Simulation summary

ordered Sc0.5Al0.5N in P4/mmm, #123 by LDA (remark: doubtful: it includes the strain energy of another functional's geometry) => ΔHf -2.02 eV/atom
SSeSn in C2/m, #12, two-dimensional crystal, 2L by PET-OMat-S+D3(BJ) (machine-learned potential) => cleavage energy Ecl 0.35 J/m²